{"compound": "V2W3Sn", "space_group": "Cmmm, No. 65", "method": "DFT-LDA", "remark": "doubtful: it includes the strain energy of another functional's geometry", "ΔH_mix relative to V5Sn (Cmmm) and W5Sn (Cmmm) [meV per atom]": 53.27}